First-principles data

When Fe3CoPt6 [P21/m] is calculated with r2SCAN, the mean Bader charge (Fe) is 0.89 e, the mean Bader charge (Co) is 0.55 e and the mean Bader charge (Pt) is -0.54 e.
We ran r2SCAN on Ti2EuNaO6 [Pmn21] and found that its mean Bader charge (Na) is 0.89 e, its mean Bader charge (Eu) is 2.08 e, its mean Bader charge (Ti) is 2.34 e and its mean Bader charge (O) is -1.27 e.
When CaPd8Cu4 [I4/mmm] is calculated with r2SCAN, the mean Bader charge (Ca) is 1.44 e, the mean Bader charge (Pd) is -0.26 e and the mean Bader charge (Cu) is 0.16 e.
We ran r2SCAN on ThRb5O5 [C2/m] and found that its mean Bader charge (Rb) is 0.81 e, its mean Bader charge (Th) is 2.63 e and its mean Bader charge (O) is -1.33 e.
We ran r2SCAN on ZrRh2 [P63/mmc] and found that its mean Bader charge (Zr) is 1.71 e and its mean Bader charge (Rh) is -0.86 e.
We ran r2SCAN on InRbH4 [I41/a] and found that its mean Bader charge (Rb) is 0.84 e, its mean Bader charge (In) is 1.03 e and its mean Bader charge (H) is -0.47 e.
When InPdNiSc [F-43m] is calculated with r2SCAN, the mean Bader charge (Sc) is 1.59 e, the mean Bader charge (Ni) is -0.68 e, the mean Bader charge (Pd) is -1.09 e and the mean Bader charge (In) is 0.17 e.
We ran r2SCAN+rVV10 on AgDyTe2 [P-421m] and found that its mean Bader charge (Ag) is 0.12 e, its mean Bader charge (Dy) is 1.77 e and its mean Bader charge (Te) is -0.94 e.
We ran r2SCAN on Sc2FeSnC [P4/mmm] and found that its mean Bader charge (Sc) is 1.58 e, its mean Bader charge (Fe) is 0.33 e, its mean Bader charge (Sn) is -1.52 e and its mean Bader charge (C) is -1.96 e.
We ran r2SCAN on SrPtSn4 [Cmcm] and found that its mean Bader charge (Sr) is 1.37 e, its mean Bader charge (Pt) is -1.33 e and its mean Bader charge (Sn) is -0.01 e.
We ran r2SCAN+rVV10 on vacancy-ordered double perovskite TcCs2Cl6 [Fm-3m] and found that its mean Bader charge (Cs) is 0.88 e, its mean Bader charge (Tc) is 1.72 e and its mean Bader charge (Cl) is -0.58 e.
When ScCu2Au [Pmmn] is calculated with r2SCAN, the mean Bader charge (Sc) is 1.63 e, the mean Bader charge (Cu) is -0.24 e and the mean Bader charge (Au) is -1.14 e.